{"formula": "amorphous In-Zn-O with In:Zn = 2:1", "case": "In atom (bonded to 6 O at 2.17 to 2.33 Å), defect-free, quenched sample 4", "xc": "LAK on r²SCAN geometries", "remark": "such values missed their lab check, which had only other elements; a learned potential made the glass", "C_Q(¹¹⁵In) [MHz]": -148}
{"formula": "amorphous mixed oxide of indium, gallium and zinc in the atomic proportions 4:1:1", "case": "In atom (bonded to 4 O and 1 H; to 5 O without the defect; 2.02 Å from the defect) at an O vacancy holding one H (charge -1; as H on metal; the missing O was bonded to 3 In; nearest metals In at 2.0 Å, In at 2.1 Å, In at 2.3 Å, In at 3.1 Å and In at 3.3 Å)", "xc": "HSE06 on r²SCAN geometries", "remark": "such values missed their lab check, which had only other elements; a learned potential made the glass; metals trap two of the electrons, and in HSE06 such forms are almost never as stable as charge +1; includes a lasting rearrangement of the glass", "C_Q(¹¹⁵In) [MHz]": 312}
{"formula": "amorphous In-Ga-O with In:Ga = 1:2", "case": "In atom (bonded to 6 O; 2.46 Å from the defect) at an O vacancy holding two H (charge +2; as one H on metal and a hydroxyl; the missing O was bonded to 2 Ga; nearest metals Ga at 1.8 Å, Ga at 2.0 Å, Ga at 2.7 Å, In at 3.3 Å and In at 3.5 Å)", "xc": "LAK on r²SCAN geometries", "remark": "such values missed their lab check, which had only other elements; a learned potential made the glass", "C_Q(¹¹⁵In) [MHz]": 183}
{"formula": "amorphous mixed oxide of indium, gallium and zinc in the atomic proportions 2:1:1", "case": "In atom (bonded to 6 O; 3.38 Å from the defect) at an O vacancy (charge +2; the missing O was bonded to 2 In and 1 Ga; nearest metals In at 2.0 Å, In at 2.3 Å, Ga at 2.5 Å, In at 3.1 Å and In at 3.4 Å)", "xc": "HSE06 on r²SCAN geometries", "remark": "such values missed their lab check, which had only other elements; a learned potential made the glass; includes a lasting rearrangement of the glass", "C_Q(¹¹⁵In) [MHz]": 180}
{"formula": "amorphous In-Ga-O with In:Ga = 3:1", "case": "In atom (bonded to 6 O; 2.56 Å from the defect) at interstitial H (charge -1; as a hydroxyl; nearest metals In at 2.4 Å, Ga at 2.6 Å, In at 2.6 Å, In at 2.7 Å and In at 2.8 Å)", "xc": "r2SCAN meta-GGA", "remark": "such values missed their lab check, which had only other elements; a learned potential made the glass; it may ionize in a larger cell; metals trap two of the electrons, and in HSE06 such forms are almost never as stable as charge +1", "C_Q(¹¹⁵In) [MHz]": 114, "quadrupolar asymmetry": 0.78}
{"formula": "amorphous In-Zn-O with In:Zn = 5:1", "case": "In atom (bonded to 6 O at 2.08 to 2.33 Å), defect-free, quenched sample 4", "xc": "LAK on r²SCAN geometries", "remark": "such values missed their lab check, which had only other elements; a learned potential made the glass; the sign means little, as η is near 1", "C_Q(¹¹⁵In) [MHz]": -241}
{"formula": "amorphous mixed oxide of indium, gallium and zinc in the atomic proportions 3:1:1", "case": "In atom (bonded to 6 O; 3.33 Å from the defect) at interstitial H (charge +1; as a hydroxyl; nearest metals In at 2.4 Å, Zn at 2.6 Å, In at 2.6 Å, In at 2.9 Å and Ga at 3.0 Å)", "xc": "HSE06 on r²SCAN geometries", "remark": "such values missed their lab check, which had only other elements; a learned potential made the glass; the sign means little, as η is near 1", "C_Q(¹¹⁵In) [MHz]": -129}
{"formula": "amorphous In-Ga-O with In:Ga = 1:1", "case": "In atom (bonded to 5 O; 2.55 Å from the defect) at interstitial H (charge -1; as a hydroxyl; nearest metals Ga at 2.4 Å, In at 2.5 Å, In at 2.6 Å, Ga at 2.6 Å and Ga at 2.8 Å)", "xc": "HSE06 on r²SCAN geometries", "remark": "such values missed their lab check, which had only other elements; a learned potential made the glass; it may ionize in a larger cell; metals trap two of the electrons, and in HSE06 such forms are almost never as stable as charge +1; includes a lasting rearrangement of the glass", "C_Q(¹¹⁵In) [MHz]": 290}
{"formula": "amorphous mixed oxide of indium, gallium and zinc in the atomic proportions 3:2:1", "case": "In atom (bonded to 5 O at 2.07 to 2.19 Å) (the lower in coupling of 2 such), defect-free, quenched sample 6", "xc": "r²SCAN with semicore states", "remark": "such values missed their lab check, which had only other elements; a learned potential made the glass", "C_Q(¹¹⁵In) [MHz]": 99}
{"formula": "amorphous In-Ga-O with In:Ga = 2:1", "case": "In atom (bonded to 6 O; 3.81 Å from the defect) at interstitial H (charge -1; as H on metal; nearest metals In at 1.8 Å, In at 2.0 Å, Ga at 2.4 Å, Ga at 3.3 Å and Ga at 3.6 Å)", "xc": "r2SCAN meta-GGA", "remark": "such values missed their lab check, which had only other elements; a learned potential made the glass; usually not the lowest form at this charge", "C_Q(¹¹⁵In) [MHz]": 189, "quadrupolar asymmetry": 0.64}
{"formula": "amorphous In-Ga-O with In:Ga = 1:5", "case": "In atom (bonded to 5 O at 2.05 to 2.21 Å), defect-free, quenched sample 8", "xc": "r²SCAN with semicore states", "remark": "such values missed their lab check, which had only other elements; a learned potential made the glass", "C_Q(¹¹⁵In) [MHz]": 270}
{"formula": "amorphous mixed oxide of indium, gallium and zinc in the atomic proportions 2:1:3", "case": "In atom (bonded to 5 O; to 6 O without the defect; 2.55 Å from the defect) at an O vacancy holding one H (charge +1; as H on metal; the missing O was bonded to 3 In and 1 Zn; nearest metals In at 2.0 Å, Zn at 2.3 Å, In at 2.4 Å, In at 2.5 Å and Zn at 2.8 Å)", "xc": "HSE06 on r²SCAN geometries", "remark": "such values missed their lab check, which had only other elements; a learned potential made the glass", "C_Q(¹¹⁵In) [MHz]": 262}